an isolated Ga adatom on free-standing graphene containing a Stone-Wales defect was studied in r2SCAN+rVV10 (remark: this method missed its lab check), where its E_ads at the most favorable site, referenced to the isolated atom, positive for binding equals 1.62 eV, its energy at the top of the pass-through barrier, relative to the atom far from the sheet equals 3.43 eV, its energy at the most stable site relative to bulk Ga equals 1.41 eV, its ETS for penetration vs. bulk Ga equals 6.46 eV, its energy at the most stable site relative to an adatom on the pristine sheet equals -0.64 eV and its energy change from an adatom on the pristine sheet to the transition state for crossing the sheet equals 4.42 eV.
A Zr atom (in C9H17N2Zr; bonded to 2 N and 5 C, and to 2 O of the surface) of reacted ZrCp(NMe2)3 (split into C9H17N2Zr (on Mo and O) and C2H6N (on Mo)) on (110) surface of molybdenum with a 2×1 superstructure of oxygen in threefold hollows at half-monolayer coverage (coverage 0.89 × 10¹⁴ cm⁻²) was studied in r2SCAN on r2SCAN+rVV10 geometries (remark: other products may be lower), where its net Bader charge of the zirconium atom in the ground state equals 2.34 e, its Bader charge on core-ionised Zr, counting the hole's positive charge equals 2.08 e and its ΔN_Bader of the adsorbate (core-hole state minus ground state, overestimates charge transfer) equals 0.93.
Within PW6B95-D3(BJ)//ωB97X-D3(BJ), the gas-phase proton-transfer reaction NbBr5 + HCOOH → Nb(HCOO)Br4 + HBr (remark: the same calculation in ωB97M-V missed its lab check on activation energies) is found to have a ΔH‡(298 K) relative to separated reactants on the singlet surface of 6.3 kJ mol⁻¹.
Within LAK on r2SCAN geometries, a Ga atom (bonded to 4 O at 1.79 to 1.88 Å) in amorphous 2:1:2 indium-gallium-zinc oxide (quenched structure 3, no defects) (remark: such values missed their lab check; a learned potential made the glass) is found to have a ⁷¹Ga NMR quadrupolar coupling parameter C_Q of -17.7 MHz.
Within CCSD(T)//ωB97X-D3(BJ), the gas-phase dissociative ionization e⁻ + CHF2OCH3 → CH3OCF2⁺ + H + 2 e⁻ (parent molecule: difluoromethyl methyl ether) is found to have a thermodynamic threshold energy at 0 K of 11.63 eV.
Within RPBE//rev-vdW-DF2, CH4* → CH3* + H* on Rh(111) at a CH3 precoverage of 7.9 nm⁻² (simulation cell of 1.01 nm² in the surface plane) (remark: the barrier may be too high, as the path starts above the reactants' lowest state; the layer rearranges into a higher form than its reference, and a lower one may exist; the search may have missed a lower arrangement of the layer) is found to have an activation barrier relative to the adsorbed reactant of 2.21 eV, a transition-state energy relative to the gas-phase reactant of 2.25 eV and a TS energy shift, covered minus clean surface, gas-referenced of 1.22 eV.
Within LAK on r2SCAN geometries, an O atom (bonded to 2 In and 2 Zn; 2.82 Å from the defect) at interstitial H (charge -1; as H on metal; nearest metals Zn at 1.7 Å, Zn at 1.7 Å, Zn at 1.8 Å, Zn at 2.8 Å and In at 3.2 Å) in amorphous In-Zn oxide (In:Zn = 1:2) (remark: such values missed their lab check; a learned potential made the glass; it may ionize in a larger cell; usually not the lowest form at this charge) is found to have a C_Q(¹⁷O) of 1.64 MHz.
One NO molecule in fluorosilicate glass (SiOF) with 7 atomic percent fluorine (model composition Si36F8O68) (at the bottleneck found in one amorphous cell, encircled by 9 Si and 9 O atoms, centered 1.58 Å from the closest unperturbed network atom, N and F making the closest contact at 2.38 Å) was studied in transition-state theory on r2SCAN+rVV10 (remark: not checked against measurements; the glass is a bond-switching model; the search can miss sites where the gas takes an electron or reacts; a lower path may be missing; uncertain by an order of magnitude or more; a real film may be far more permeable), where its decimal logarithm of the permeability P (mol m⁻¹ s⁻¹ Pa⁻¹) of that simulation cell in the dilute-gas limit at 25 °C equals -26.4, its decimal logarithm of the permeability P (mol m⁻¹ s⁻¹ Pa⁻¹) of that simulation cell in the dilute-gas limit at 200 °C equals -22.4, its decimal logarithm of the permeability P (mol m⁻¹ s⁻¹ Pa⁻¹) of that simulation cell in the dilute-gas limit at 400 °C equals -20.3 and its decimal logarithm of the permeability P (mol m⁻¹ s⁻¹ Pa⁻¹) of that simulation cell in the dilute-gas limit at 900 °C equals -18.0.
Within LAK ΔSCF on r2SCAN geometries, an O atom (neighbours Ga at 1.89 Å (which has 5 O), Ga at 1.89 Å (5 O), In at 2.21 Å (6 O); 2.42 Å from the defect) at interstitial H (charge -1; as H on metal; nearest metals Zn at 1.6 Å, Ga at 1.9 Å, Zn at 2.3 Å, Ga at 2.8 Å and Ga at 3.0 Å) in amorphous 2:3:1 indium-gallium-zinc oxide (remark: not checked against measurements; a learned potential made the glass; usually not the lowest form at this charge; without the cell's charged background, about 0.2 eV higher per unit of positive charge) is found to have an oxygen 1s core-level binding energy minus its mean value in the film without defects of -0.64 eV.
Within r2SCAN+rVV10, Ru_5 cluster on the clean Ta-terminated θ-TaN(0001) surface (without surface reaction) (remark: this method missed its lab check; a larger cell may hold a lower, longer shape; the slab's magnetism may be an artefact) is found to have an energy of the heaped or upright form less the flat-lying form of 3.21 eV.
Within transition-state theory on r2SCAN+rVV10, the reaction Ru(cymene)(chd) → Ru(cymene)* + chd (Ru(cymene)(chd) = (1,3-cyclohexadiene)(p-cymene)ruthenium) on amorphous WO3 with 4.1 × 10¹⁴ OH/cm² (model of W native oxide) (1.46 nm² surface unit cell, gas-phase pressure of 10 Pa) (remark: this method missed its lab check on sticking probabilities; a lower path may exist; an upper limit; from a constrained structure, not a true saddle; one patch of a glass that a learned potential made; with estimated vibrations) is found to have a decadic logarithm of the reaction probability per incident molecule at 250 °C of -12.8.
Within a collision-limit estimate on ωB97M(2)//PBE0-D3(BJ), the gas-phase reaction Ta(SiH3)F4 → Ta(SiH3)F3 + F (remark: not checked against measurements) is found to have a maximum possible log10 k∞ at 200 °C, k∞ in s⁻¹ of -45.7, a maximum possible log10 k∞ at 300 °C, k∞ in s⁻¹ of -34.6 and a maximum possible log10 k∞ at 400 °C, k∞ in s⁻¹ of -26.8.
The band of the N-H stretch of hydrogen-bonded NH bonded to two Si (2 modes per cell) on a-Si3N4 surface model with NH2 and NH terminations (areal densities of 4.3 and 4.3 nm⁻², respectively) (lateral cell size 1.2 nm²) was studied in PBEsol (remark: not checked against measurements; one small patch, and a learned potential made the glass), where its surface-normal component of the infrared intensity per cell equals 73 km/mol.
Within HSE06 on r2SCAN geometries, interstitial H (charge 0; as H on metal; nearest metals Zn at 1.8 Å, Zn at 1.9 Å, Zn at 2.9 Å, Zn at 2.9 Å and Ga at 3.2 Å) in amorphous 1:1:4 indium-gallium-zinc oxide (remark: not checked against measurements; a learned potential made the glass; this form is never the stable one in HSE06) is found to have a standard deviation of the full EPR spectrum due to In, Ga and H hyperfine splittings of 15.7 mT, a standard deviation of the full EPR spectrum due to In, Ga and H hyperfine splittings excluding the largest-contributing nucleus of 1.2 mT and an effective fraction of the ~160-atom cell over which the spin is delocalised (participation ratio) of 0.026.
e + Ni(OAc)2 → OAc + Ni(OAc)+ + 2e (dissociative ionization, gas phase) was studied in ωB97M-V//ωB97X-D3(BJ) (remark: not checked against measurements; a ground state's spin is unsure), where its thermodynamic threshold energy at 0 K equals 12.16 eV.
Ti(CH3) adsorbed on the N/Ti-terminated TiN(100) surface was studied in rev-vdW-DF2, where its net Bader charge of the adsorbate equals 0.25 e, its work function change upon adsorption at one adsorbate per 1.07 nm² equals -0.04 eV and its largest harmonic frequency of the adsorbed species equals 3030 cm⁻¹.